crystal & system & theory & nearest-neighbor V-O distance (charge state -1) [Å] & V dopant offset from the lattice site at q = -1 [Å] \\
\hline
corundum-type Ga2O3 & vanadium substituting for Ga & DD-RSH-CAM & 2.08 & 0.04 \\